Compound & Space group & System & Method & Remark & Calculated E$_{gap}$ [eV] \\
\hline
ZrP$_2$O$_6$F$_2$ & P-3m1 & 2D form, 1 monolayer & HSE06+D3 & - & 6.16 \\
Cu$_3$AgCd$_2$Ge$_2$Se$_4$Te$_4$ & P1 & - & DFT-HSE06 & - & 0.79 \\
ThCd$_2$(11-20) & P6/mmm & 7.5 Å thick film & HISS & - & 0.00 \\
SrMg2Pt & R3m & (11-20) surface, 6.9 Å film & DFT-HSE06 & - & 0.00 \\
Mo$_3$IrPt$_2$(100) & P2/m & 9.7 Å thick film & v2-sregTM & - & 0.00 \\
Hf$_6$C$_3$N$_2$O(100) & C2/m & 6.8 Å thick film & MS-B86bl & - & 0.00 \\
GeSb$_2$Te$_4$ & R-3m & - & DFT-r2SCAN & - & 0.00 \\
CdHg$_2$Se$_2$Te(100) & Cmc2$_1$ & 19.8 Å thick film & HISS & - & 1.33 \\
ordered Hf$_{0.4}$Zr$_{0.6}$C(100) & C2/m & 9.5 Å thick film & HISS & - & 0.00 \\
VNi$_3$ & - & (10-10) thin film, about 8 Å thick, with cobalt in place of the outermost nickel & DFT-r2SCAN & doubtful & 0.00 \\
LaScTiIr$_2$(100) & I-4m2 & 8.5 Å thick film & TM & - & 0.00 \\
Pt$_3$Pd$_2$Cu(10-10) & P-3m1 & 7.1 Å thick film & DFT-PBEsol & - & 0.00 \\
CsNaHgTe$_2$(100) & I-4m2 & 7.1 Å thick film & GW (G0W0@r2SCAN) & - & 2.21 \\
Mg2Y3Sc & P4/mmm & (101) surface, 7.0 Å film & DFT-HSE06 & - & 0.00 \\
NiBiTe(110) & Pmn2$_1$ & 12.7 Å thick film & DFT-HSE06 & - & 0.00 \\
TiTa$_2$Ru$_4$Al & - & (110) thin film, around 9 Å in thickness & SOGGA & - & 0.00 \\
TiSn$_3$S$_2$Se$_6$ & Cm & 2D form, 2-layer slab & r2SCAN+rVV10+SOC & - & 0.32 \\
La$_2$In(001) & Pnma & 19.5 Å thick film & DFT-PBEsol & - & 0.00 \\
SrGe$_2$O$_5$ & P-1 & - & DFT-HSE06 & - & 4.29 \\
CaAu$_2$Si$_2$ & I4/mmm & - & r2SCAN+SOC & - & 0.00 \\
MgHg$_2$SeTe$_2$(010) & Cm & 6.8 Å thick film & HISS+SOC & - & 2.19 \\
Ba$_2$AuP(110) & Fm-3m & 11.0 Å thick film & DFT (LDA) & - & 0.46 \\
PdF4 & Cmce & sheet, 1 layer & HSE06+D3(BJ) & doubtful & 0.79 \\
Ba$_2$ZnAl(11-20) & R3m & 4.5 Å thick film & DFT-r2SCAN & - & 0.00 \\
Ru2IrO6 & P-3m1 & (10-11) surface, 11.2 Å film & DFT-HSE06 & doubtful & 0.34 \\
B$_4$P$_2$AsSb & Cm & - & HSE03 & - & 1.13 \\
PtB2 & Pmmn & - & DFT-PBEsol & - & 0.00 \\
Ag$_3$CuAl$_3$(110) & I4mm & 10.5 Å thick film & HISS & - & 0.00 \\
SrPt2Zn4 & P42/mnm & (001) surface, 10.3 Å film & DFT-r2SCAN & - & 0.00 \\
Au$_2$Sb(0001) & P6$_3$/mmc & 12.8 Å thick film & DFT-HSE06 & - & 0.00 \\
Pb$_2$Sn$_2$S$_3$Te & Pmm2 & - & DFT-PBEsol & - & 0.00 \\
Ni$_6$In$_2$C(111) & Fm-3m & 17.3 Å thick film & HISS & - & 0.00 \\